Calculated properties

Compound & Space group & Case & Functional & Remark & Result \\
\hline
nickel monosilicide & Pmmn & with lattice parameters ordered a < b & RPBE & not checked against measurements & ballistic-limit conductance per cross-sectional area, current crossing the (111) plane 0.563 ×10¹⁵ S/m²; average Sharvin conductance per unit area over all plane orientations 0.577 ×10¹⁵ S/m² \\
amorphous gallium zinc oxide with an atomic Ga:Zn ratio of 1:5 & - & Zn atom (neighbours O at 1.97, 2.02 and 2.06 Å; H at 1.62 Å; nearest metal Zn at 2.69 Å; 1.62 Å from the defect) at interstitial H (charge -1; as H on metal; nearest metals Zn at 1.6 Å, Zn at 1.7 Å, Zn at 3.2 Å, Zn at 3.2 Å and Zn at 3.2 Å) & LAK on r2SCAN geometries & such values missed their lab check; a learned potential made the glass; usually not the lowest form at this charge & electric quadrupole interaction constant C_Q(⁶⁷Zn) -19.6 MHz; EFG asymmetry parameter η 0.55 \\
Cr + Fe system (two neutral atoms in free space) & - & lowest-energy state found, classical scattering from the repulsive branch, Cr incident on Fe at rest, as a function of laboratory energy & scalar-relativistic r2SCAN & not checked against measurements & stopping cross section due to elastic nuclear collisions at 193 eV 273 eV Å²; stopping cross section due to elastic nuclear collisions at 579 eV 518 eV Å²; stopping cross section due to elastic nuclear collisions at 1931 eV 959 eV Å²; stopping cross section due to elastic nuclear collisions at 5793 eV 1510 eV Å² \\
α-quartz SiO2 & P3221 & interstitial F & G0W0 from r2SCAN + r2SCAN relaxation energies & a lower state may be missing; the host's gap may be too narrow; the carriers probably lie mostly on the host's atoms; not converged with the cell's size; not checked against measurements & (0/-1) charge transition level above the VBM 2.50 eV \\